Simulation summary

Formula, Case, Theory, Remark, Zn 2p core-level shift (CLS) from the mean Zn binding energy in the pristine film [eV]
a-InGaZnO₄ (cooling rate 3 K/ps), "Zn atom (neighbours O at 2.02, 2.06, 2.07 and 2.12 Å; H at 1.72 Å; nearest metal Zn at 2.82 Å; 1.72 Å from the defect) at an O vacancy holding one H (charge +1; as H on metal; the missing O was bonded to 2 Ga and 1 Zn; nearest metals Ga at 1.8 Å, Ga at 2.0 Å, Zn at 2.7 Å, Zn at 2.9 Å and Zn at 3.2 Å)", r2SCAN ΔSCF, "not checked against measurements; a learned potential made the glass; without the cell's charged background, about 0.2 eV higher per unit of positive charge", -0.08